First-principles data

| formula | symmetry | system | theory | remark | magnetic moment [μ_B/atom] |
|---|---|---|---|---|---|
| Pb2 V1 | P6222 | - | HSE12 | not the ground state | 1.17 |
| Cr4Zn2CP | P-3m1 | - | r2SCAN meta-GGA | doubtful: it relaxed to a cell whose proportions differ from the given one's by over 8% | 1.01 |
| LaCuF6 | R-3m | - | TASK | - | 0.25 |
| PtPdNi3 | Imm2 | - | r2SCAN meta-GGA | - | 0.61 |
| UPtSn | P-62m | - | AM05+SOC | - | 0.70 |
| double perovskite LiLa2RuO6 | - | under biaxial strain of +2.4% in the (001) plane | r²SCAN+rVV10 | - | 0.30 |
| Al3 Co3 Cu1 | R3m | +1.5% axial strain in the [0001] direction | r2SCAN meta-GGA | - | 0.62 |
| Al4 Co1 Cu5 | P4/mmm | - | BEEF-vdW | - | 0.12 |